DFT results

CuO (copper oxide) in No. 131, [001] axis strained uniaxially by -2.4%
functional: r2SCAN
lattice constant a: 2.925 Å
lattice constant c: 5.003 Å
density: 6.172 g/cm³
mean distance to the nearest neighbour: 1.924 Å
shortest distance from O to its first shell of neighbours: 1.924 Å
longest distance from O to its first shell of neighbours: 1.924 Å
experimental value: unstrained CuO (tenorite, C2/c): density = 6.515 g/cm³ (from X-ray cell)